crystal	theory	γ_surf [J m⁻²]	chemical potential at which the surface clears [eV]	chemical-potential margin to the nearest phase boundary [eV]	E_seg [eV]
(001) surface of Bi-containing Si at +3% strain and a relative Br chemical potential of −0.49 eV	DFT-r2SCAN	0.790	-1.11	0.59	-1.89